- triclinic perovskite bismuth nickel oxide: r²SCAN+U, with HSE06's ε∞ εs 23.9
- BaLa4Ti4O15 (P-3c1): r2SCAN meta-GGA εs 84.7; vs expt.: static permittivity 44.4 (ceramic, at 6.96 GHz, 98.4% dense, Hakki-Coleman dielectric resonator)
- LuPO4 (P6222): r2SCAN meta-GGA εs 9.9
- tungsten(IV) telluride (WTe2) (R3m, rhombohedral): HSE06+D3 εs 16.1